Calculated properties

amorphous InGaZnO4 with a low mass density of 5.53 g cm⁻³, O atom (bonded to 1 In and 3 Zn; 3.67 Å from the defect) at interstitial H (charge -1; as a hydroxyl; nearest metals Ga at 2.3 Å, Zn at 2.4 Å, Zn at 2.7 Å, Ga at 2.8 Å and In at 2.9 Å); LAK on r2SCAN geometries (remark: such values missed their lab check; a learned potential made the glass; metals trap two of the electrons, and in HSE06 such forms are almost never as stable as charge +1); quadrupole coupling C_Q of ¹⁷O -1.21 MHz
gas-phase dissociation WO(NMe2)⁺ → W(NMe2)⁺ + O; ωB97M-V//ωB97X-D3(BJ) (remark: not checked against measurements; a ground state's spin is unsure; spin-contaminated); dissociation energy at 0 K 6.50 eV
O vacancy close to the GaN(1-100)/SiO2 interface, 5.4 Å into the amorphous SiO2 from interface 2, at a site bonded to 2 Si, Fermi level at the VBM of GaN, against O2 molecules; HSE (remark: one site in one model; not checked against measurements); formation energy (charge +2) 4.02 eV; formation energy (charge +1) 5.14 eV; formation energy (charge 0) 5.39 eV
quartz (SiO2) (P3221, trigonal), Al-Al pair (Al_Si–Al_Si), charge -1, spin 1/2, about C1 symmetry, nucleus: Si with 4 O at 1.58 to 1.63 Å, 3.59 Å from the atom with the most spin; HSE; net spin on the atom (in its Voronoi cell) 0.000 electrons
polar orthorhombic (Pca21) HfO2 with Al on 3.12% of the cation sites and F on 1.56% of the anion sites, stress-free, one quasi-random Hf31AlO63F cell; LDA (remark: not checked against measurements); Hill bulk modulus 230 GPa; Hill shear modulus 116 GPa
dissociation of CH3C* into CH3* and C* on Mo/N-terminated β-Mo2N(001); RPBE//rev-vdW-DF2 (remark: not checked against measurements); reaction energy (each species adsorbed separately) -0.09 eV
Hf2 Si1 (I4/mcm, tetragonal), interstitial C (C_i); r2SCAN + defect scattering theory (remark: not checked against measurements); residual resistivity in the dilute limit (averaged over directions) 55.6 μΩ cm per at.%; residual resistivity in the dilute limit (along a) 71.0 μΩ cm per at.%; residual resistivity in the dilute limit (along c) 24.7 μΩ cm per at.%
PdBe12 (I4/mmm), r2SCAN structure; r2SCAN + Boltzmann transport with a constant mean free path (remark: this method missed its lab check; a component's sign depends on the scattering that is assumed; the bands' parts of the mean Hall coefficient nearly cancel, so unequal scattering could change even its sign); ordinary weak-field Hall coefficient at 295 K (negative if electron-like) (field along a) 4.09 ×10⁻¹⁰ m³/C; ordinary weak-field Hall coefficient at 295 K (negative if electron-like) (field along c) -0.179 ×10⁻¹⁰ m³/C; ordinary weak-field Hall coefficient at 295 K (negative if electron-like) (averaged over directions) 2.67 ×10⁻¹⁰ m³/C